Simulation summary

At the transition-state theory on ωB97M-V//r2SCAN+rVV10 level, the reaction O-H* + Si2H6 → O-SiH3* + SiH4 on amorphous SiO$_{2}$ film surface with an areal OH density of 4.1/nm² (A = 1.45 nm², P = 10 Pa) (remark: r2SCAN+rVV10 missed its lab check on sticking probabilities; a higher saddle may lie on the way; an unconfirmed saddle; one patch of a glass that a learned potential made; the slab has a lower form; with estimated vibrations) shows a log10 of the net rate per site in s⁻¹ at 150 °C, ignoring competing reactions of -16.6, a log10 of the net rate per site in s⁻¹ at 250 °C, ignoring competing reactions of -13.4, a log10 of the net rate per site in s⁻¹ at 350 °C, ignoring competing reactions of -11.2 and a log10 of the net rate per site in s⁻¹ at 450 °C, ignoring competing reactions of -9.5. According to transition-state theory on rev-vdW-DF2//r2SCAN+rVV10, the reaction HBpin → B(pin)* + H* (HBpin = pinacolborane) on bare Ru(0001) (1.01 nm² cell, gas at 10 Pa) (remark: this method missed its lab check on sticking probabilities; a higher saddle may lie on the way; assumes that the H is carried off) has a log10 of the net rate per site in s⁻¹ at 150 °C, ignoring competing reactions of 4.4, a log10 of the net rate per site in s⁻¹ at 250 °C, ignoring competing reactions of 4.3, a log10 of the net rate per site in s⁻¹ at 350 °C, ignoring competing reactions of 4.3 and a log10 of the net rate per site in s⁻¹ at 450 °C, ignoring competing reactions of 4.2. At the transition-state theory on HSE06-D3(BJ)//r2SCAN+rVV10 level, the reaction N-H* + Hf(NMe2)4 → N-Hf(NMe2)3* + HNMe2 (Hf(NMe2)4 = tetrakis(dimethylamido)hafnium) at a full inhibitor layer of methanesulfonic acid (bound by MeSO3H + NH2* → CH3SO3* + NH3; 3.4 per nm²), less one molecule per cell, on amorphous Si$_{3}$N$_{4}$ film surface with NH$_{2}$ and NH site densities of 4.3 and 4.3 nm⁻², respectively (A = 1.16 nm², P = 10 Pa) (remark: not checked against measurements; its edge-sharing tetrahedra may be unusually reactive; one patch of a glass that a learned potential made; the slab has a lower form; with estimated vibrations) shows a log10 of the net rate per site in s⁻¹ at 150 °C, ignoring competing reactions of -12.0, a log10 of the net rate per site in s⁻¹ at 250 °C, ignoring competing reactions of -11.2 and a log10 of the net rate per site in s⁻¹ at 350 °C, ignoring competing reactions of -10.6. According to transition-state theory on rev-vdW-DF2//r2SCAN+rVV10, the reaction O-H* + HfCpCl3 → O-Hf(C5H5)Cl2* + HCl (HfCpCl3 = trichloro(cyclopentadienyl)hafnium) at a full inhibitor layer of (dimethylamino)trimethylsilane (bound by SiMe3(NMe2) + H* → SiC3H9* + C2H7N; 2.5 per nm²) on amorphous HfO$_{2}$ film surface with an areal OH density of 6.7/nm² (A = 1.19 nm², P = 10 Pa) (remark: not checked against measurements; from a constrained structure, not a true saddle; one patch of a glass that a learned potential made; with estimated vibrations) has a log10 of the net rate per site in s⁻¹ at 150 °C, ignoring competing reactions of -14.7, a log10 of the net rate per site in s⁻¹ at 250 °C, ignoring competing reactions of -12.5 and a log10 of the net rate per site in s⁻¹ at 350 °C, ignoring competing reactions of -10.9.